Calculated properties

Task: estimate the LDA result for a two-dimensional crystal of TiSnS2Se2 (remark: doubtful: it includes the strain energy of another functional's geometry).
Answer: ΔE_f -0.73 eV atom⁻¹

Task: estimate the PBEsol result for TlGaSeTe (space group Pm).
Answer: ΔE_f -0.42 eV atom⁻¹

Q: What does LDA give for ordered Mg0.25Cd0.25Zn0.5O (space group Pmm2, orthorhombic)?
A: The ΔE_f is -1.89 eV atom⁻¹.

Task: estimate the GFN1-xTB (tight binding) result for ordered GaP0.5As0.5 (space group Pmn21, orthorhombic) (under biaxial strain of -1% in the (001) plane).
Answer: E_strain 1.447 meV atom⁻¹ and mean in-plane stress σ_∥ (positive = tensile) -1.004 GPa

Task: estimate the PBEsol result for Cu2Li2NCl (space group Immm, orthorhombic) (+1.5% biaxial strain in (010), no Poisson relaxation).
Answer: calculated band gap 1.76 eV

In the lab, CuGaSe2 (chalcopyrite, I-42d) at ambient pressure shows a band gap of 1.7 eV (direct).
Task: estimate the HSE06 result for chalcopyrite copper gallium diselenide (pressurized to 3 GPa).
Answer: calculated band gap 1.34 eV

Task: estimate the PBEsol result for a two-dimensional crystal of arsenic triiodide (ε_biax = +1% in plane).
Answer: IP 6.19 eV

Q: What does PBEsol give for Ti3SrBa2O9 (space group Cmmm, orthorhombic) (under uniaxial strain of +0.8% in the [100] direction)?
A: The volume per atom is 12.4 Å^3/atom.

Task: estimate the PBE result for Ag2O3 (space group Fdd2) (+2.4% uniaxial strain along [001]).
Answer: average electron effective mass 1.00 mₑ

Q: What does PBEsol give for a two-dimensional crystal of Bi2SSeTe (ε_biax = -1.5% in plane) (remark: doubtful)?
A: The EA is 4.50 eV.

Task: estimate the PBE result for ReWO6 (space group P4/mmm, tetragonal) (under biaxial strain of -2.4% in the (001) plane).
Answer: D(E) averaged from about 0.2 eV below to about 0.2 eV above E_F 0.164 states/eV per atom, E_strain 35.44 meV atom⁻¹ and mean in-plane stress σ_∥ (positive = tensile) -18.10 GPa

Q: What does r2SCAN give for Rb6ClBr5 (space group C2/m, monoclinic) (under biaxial strain of -0.5% in the (100) plane)?
A: The calculated band gap is 4.92 eV.

Q: What does r2SCAN give for ordered Hf0.25Zr0.5Ti0.25O2 (space group C222, orthorhombic) (under biaxial strain of +1% in the (001) plane)?
A: The distance from Ti to its farthest first-shell neighbor is 2.033 Å and the lattice strain perpendicular to the (001) planes is -1.191 %.

When unstrained SiC (4H, P63mc) is measured, the static permittivity is 9.76.
Q: What does PBEsol give for wurtzite silicon carbide (under biaxial strain of -2% in the (0001) plane)?
A: The ε_s is 10.5.

Task: estimate the PET-OMat-S (machine-learned potential) result for In3Sc2YN6 (space group Cm, monoclinic).
Answer: lowest Γ-point phonon frequency excluding acoustic modes (imaginary reported as negative) 98.21 cm^-1

Task: estimate the LDA result for KCu2PBr (space group I4mm) (at 2 GPa).
Answer: D(E) averaged from about 0.2 eV below to about 0.2 eV above E_F 0.254 states/eV per atom